DFT results

OH-terminated α-cristobalite SiO2(101) with 4.9 single Si-OH groups per nm², band of the bend of OH bonded to Si (the higher in wavenumber of 2 such; one mode per cell) at the reacting site after the step O-H* + Hf(OiPr)4 → O-Hf(OiPr)3* + iPrOH, 1.6 nm² cell
functional: PBEsol
remark: not checked against measurements; another conformer than in r2SCAN+rVV10; the product may have lower forms
infrared intensity (per cell, field normal to the surface): 2.3 km/mol

amorphous HfF4, reaction Hf(C2H5)3* + F* + C2H6(g) → Hf(C2H5)4* + HF(g) at a top Hf atom (originally bonded to 6 F), 1.39 nm² cell
functional: rev-vdW-DF2//r²SCAN+rVV10
remark: not checked against measurements; one site of one small amorphous model
reaction energy of the ligand's uptake: 3.36 eV

sinoite (Si2N2O), pair made of a nitrogen-on-oxygen antisite and a substitutional boron impurity at the silicon site, charge 0, spin 1, about C1 symmetry, nucleus: Si with 4 N at 1.70 to 1.80 Å, 1.8 Å from the atom with the most spin
functional: PBEsol on HSE06 geometries
net spin on the atom (in its Voronoi cell): 0.011 electrons

Cl-covered Ge(001)-2×1, reaction PH3(g) + Cl* → PH2* + HCl(g) (exchange with a surface group; the two bonds swap partners) at a surface Ge atom, 2.56 nm² cell
functional: transition-state theory on r²SCAN+rVV10
remark: not checked against measurements
log10 of the rate of crossing the barrier in s⁻¹ (from the gas at 1 Torr, per free site, 300 °C): -0.8
log10 of the rate of crossing the barrier in s⁻¹ (from the gas at 1 Torr, per free site, 400 °C): -0.3
log10 of the rate of crossing the barrier in s⁻¹ (from the gas at 1 Torr, per free site, 500 °C): 0.1